Computed values

tetragonal Au₂In₅ in I4/mmm (P = 8 GPa) was studied in r2SCAN meta-GGA, where its volume equals 20.7 Å³ per atom.

Within PET-OMat-S+D3(BJ) (machine-learned potential), triclinic In₃As₂Sb in P1 is found to have a volume of 30.7 Å³ per atom.